DFT results

Within rev-vdW-DF2, the band of the antisymmetric Si-O stretch of O bonded to two Si (one mode per cell) at the reacting site before the step O-H* + O-SiH3* → (O)2SiH2* + H2 (earlier: SiH3(NiPr2) binds at O-H and loses NiPr2 as HNiPr2) on amorphous SiO2 slab bearing 4.1 OH per square nanometer of surface (in-plane cell area of 1.5 nm²) (remark: such values missed their lab check in r2SCAN+rVV10; one small patch, and a learned potential made the glass) is found to have an ω_harm of 1025 1/cm.